- amorphous InGaZnO4 (cooled at 3 K/ps), H atom (neighbours Ga at 1.58 Å (which has 3 O), Zn at 2.04 Å (3 O); nearest O at 2.35 and 2.63 Å) at interstitial H (charge -1; as H on metal; nearest metals Ga at 1.6 Å, Zn at 2.0 Å, Ga at 2.7 Å, Ga at 2.8 Å and Zn at 3.0 Å): LAK on r²SCAN geometries (remark: such values missed their lab check, which had only other elements; a learned potential made the glass; usually not the lowest form at this charge) ²H quadrupole coupling constant C_Q 0.082 MHz, quadrupole asymmetry parameter η 0.09